DFT results

At the PBEsol+D3(BJ) level, C11H24Cl6Al2Te2 (No. 2) (remark: doubtful) shows a CBM effective mass of 4.86 mₑ.